Calculated properties

## B2 V3 [P4/mbm, #127], +0.8% biaxial strain in the (001) plane
r2SCAN results
lattice constant a: 5.752 Å
lattice constant c: 2.996 Å
density: 5.845 g/cm³
mean distance to the nearest neighbour: 2.094 Å
shortest distance from B to its first shell of neighbours: 1.799 Å
longest distance from B to its first shell of neighbours: 1.799 Å
measured: unstrained B2 V3 (P4/mbm): a = 5.746, c = 3.032 Å, density = 5.83 g/cm³ (X-ray)

## Au4 Cs6 K1 P4 Rb1 [Cm, #8]
PBEsol results
lattice constant a: 12.81 Å
lattice constant b: 12.86 Å
lattice constant c: 7.577 Å
density: 5.888 g/cm³
mean distance to the nearest neighbour: 2.965 Å
β of the conventional cell: 124.0 °

## Cd1 Mg2 O4 Zn1 [Pm, #6], -0.8% uniaxial strain along [100]
PBEsol results
lattice constant a: 5.277 Å
lattice constant b: 3.338 Å
lattice constant c: 5.833 Å
density: 4.693 g/cm³
mean distance to the nearest neighbour: 1.988 Å
shortest distance from Mg to its first shell of neighbours: 1.928 Å

## Mn1 O8 Pt3 [R-3m, #166]
rev-vdW-DF2 results
lattice constant a: 6.169 Å
lattice constant c: 12.93 Å
density: 8.980 g/cm³
mean distance to the nearest neighbour: 1.980 Å

## Ge4 Si5 Sn1 [Imm2, #44], -1.2% uniaxial strain along [001]
HSE06 results
lattice constant a: 3.994 Å
lattice constant b: 3.999 Å
lattice constant c: 27.90 Å
density: 4.096 g/cm³
mean distance to the nearest neighbour: 2.417 Å
shortest distance from Si to its first shell of neighbours: 2.377 Å

## YScInN3 [Imm2], +1.5% uniaxial strain along [001]
PBEsol results
lattice constant a: 3.305 Å
lattice constant b: 4.669 Å
lattice constant c: 9.970 Å
density: 6.275 g/cm³
mean distance to the nearest neighbour: 2.293 Å
shortest distance from Sc to its first shell of neighbours: 2.252 Å

## C6 F8 O4 [P-1, #2], +1.5% uniaxial strain along [100]
HSE06+D3 results
lattice constant a: 4.549 Å
lattice constant b: 5.252 Å
lattice constant c: 9.973 Å
density: 2.125 g/cm³
mean distance to the nearest neighbour: 1.301 Å
shortest distance from O to its first shell of neighbours: 1.195 Å

## In3PAs2 [Imm2], -0.8% biaxial strain in the (001) plane
r2SCAN results
lattice constant a: 4.239 Å
lattice constant b: 12.71 Å
lattice constant c: 6.088 Å
density: 5.318 g/cm³
mean distance to the nearest neighbour: 2.582 Å
shortest distance from P to its first shell of neighbours: 2.555 Å

## Mg2ZnO3 [I4/mmm]
PBEsol results
lattice constant a: 2.996 Å
lattice constant c: 12.68 Å
density: 4.728 g/cm³
mean distance to the nearest neighbour: 2.105 Å
shortest distance from Mg to its first shell of neighbours: 2.098 Å
longest distance from Mg to its first shell of neighbours: 2.119 Å

## Al3 Ga3 In2 P6 Sb2 [Cm, #8]
r2SCAN results
lattice constant a: 27.68 Å
lattice constant b: 4.053 Å
lattice constant c: 7.007 Å
density: 4.145 g/cm³
mean distance to the nearest neighbour: 2.430 Å
β of the conventional cell: 104.7 °

## HfZrCo2Ni2Zn2 [P-4m2]
PBEsol results
lattice constant a: 4.278 Å
lattice constant c: 5.813 Å
density: 9.924 g/cm³
mean distance to the nearest neighbour: 2.583 Å

## Cd5 Se2 Te5 Zn2 [R3m, #160], +1.6% uniaxial strain along [0001]
r2SCAN results
lattice constant a: 4.436 Å
lattice constant c: 78.15 Å
density: 5.569 g/cm³
mean distance to the nearest neighbour: 2.711 Å
shortest distance from Se to its first shell of neighbours: 2.643 Å
longest distance from Se to its first shell of neighbours: 2.701 Å